Computed values

MoO(NH)(OH)* → MoO(H2O)N* on the Mo/N-terminated β-Mo2N(001) surface
functional: optB88-vdW//rev-vdW-DF2
remark: the same calculation in rev-vdW-DF2 missed its lab check
activation barrier relative to the adsorbed reactant: 1.69 eV

dissociation of adsorbed CH2CCH into adsorbed CHCCH and H on Ru(10-11)
functional: optB88-vdW//rev-vdW-DF2
remark: the same calculation in rev-vdW-DF2 missed its lab check
activation barrier relative to the adsorbed reactant: 0.40 eV

Mo(CH3)Cl4(a) → MoCl4(a) + CH3(a) on the molybdenum (321) surface
functional: optB88-vdW//rev-vdW-DF2
remark: the same calculation in rev-vdW-DF2 missed its lab check; only an estimate, as no saddle converged
activation barrier relative to the adsorbed reactant: 0.31 eV

cleavage of hydrogen from surface-bound CH3OH, with CH3O and H both staying adsorbed, on tetragonal MoSi2(112) terminated by silicon
functional: rev-vdW-DF2
remark: this method missed its lab check
activation barrier relative to the adsorbed reactant: 0.43 eV
apparent activation barrier, referenced to the gas-phase reactant: -0.27 eV

the reaction H2* → 2 H* on Ir(111) precovered with 15.5 Zn per nm², 1.03 nm² cell
functional: optB88-vdW//rev-vdW-DF2
remark: the same calculation in rev-vdW-DF2 missed its lab check on clean surfaces' barriers; only an estimate, as no saddle converged
activation barrier relative to the adsorbed reactant: 1.53 eV
Ea of the reverse step, with the products adsorbed apart as the reference: 0.61 eV
apparent activation barrier, referenced to the gas-phase reactant: 1.49 eV

H-elimination step cyclo[CCHCHCHCHCH]* → cyclo[CCCHCHCHCH]* + H* on an Rh(111) slab
functional: rev-vdW-DF2
remark: this method missed its lab check
activation barrier relative to the adsorbed reactant: 1.03 eV

dissociation of adsorbed SiBr3I into SiBr3* and I* on Si-terminated TaSi2(10-12)
functional: optB88-vdW//rev-vdW-DF2
remark: the same calculation in rev-vdW-DF2 missed its lab check
activation barrier relative to the adsorbed reactant: 0.17 eV
apparent activation barrier, referenced to the gas-phase reactant: -0.48 eV

the reaction AlH2(CH3)* → AlH2* + CH3* on Al-terminated Al3Ta(110)
functional: rev-vdW-DF2
remark: this method missed its lab check
activation barrier relative to the adsorbed reactant: 0.91 eV
apparent activation barrier, referenced to the gas-phase reactant: -1.27 eV

N(CH3)2 ligand loss from Al(N(CH3)2)(Me-amd)* to give Al(Me-amd)* and N(CH3)2* on the Al/Ir termination of IrAl(110), Me-amd: N,N'-dimethylacetamidinate
functional: rev-vdW-DF2
remark: this method missed its lab check
activation barrier relative to the adsorbed reactant: 0.98 eV

PH3_ad → PH2_ad + H_ad on RhSi(011) (MnP-type, Si-terminated, axes b < a < c)
functional: optB88-vdW//rev-vdW-DF2
remark: the same calculation in rev-vdW-DF2 missed its lab check; the barrier may be too low, as DFT didn't follow the whole path
activation barrier relative to the adsorbed reactant: 0.46 eV
apparent activation barrier, referenced to the gas-phase reactant: -0.62 eV

the reaction CHOH* → COH* + H* on Cu(111)
functional: rev-vdW-DF2
remark: this method missed its lab check
activation barrier relative to the adsorbed reactant: 0.78 eV

CH3C(O)2CHC(CH3)O(a) → CH3C(CH)O(a) + CH3C(O)O(a) on the nickel (111) surface
functional: r²SCAN+rVV10//rev-vdW-DF2
remark: the same calculation in rev-vdW-DF2 missed its lab check
activation barrier relative to the adsorbed reactant: 0.43 eV

the reaction TiBr4* → TiBr3* + Br* on Si-terminated C54-TiSi2(111) precovered with 17.6 Ti per nm², 1.36 nm² cell
functional: optB88-vdW//rev-vdW-DF2
remark: the same calculation in rev-vdW-DF2 missed its lab check on clean surfaces' barriers; the program warned about an electronic state; it may split as it lands
activation barrier relative to the adsorbed reactant: 0.10 eV

TiNF2* → TiNF* + F* on N/Ti-terminated TiN(100)
functional: optB88-vdW//rev-vdW-DF2
remark: the same calculation in rev-vdW-DF2 missed its lab check
activation barrier relative to the adsorbed reactant: 2.02 eV

the reaction CH2OH* → CH2* + OH* on Si-terminated NbSi2(10-12)
functional: RPBE//rev-vdW-DF2
activation barrier relative to the adsorbed reactant: 0.68 eV

the reaction NO* → N* + O* on Si-terminated PtSi(011) (axes b < a < c)
functional: rev-vdW-DF2
remark: this method missed its lab check
activation barrier relative to the adsorbed reactant: 0.44 eV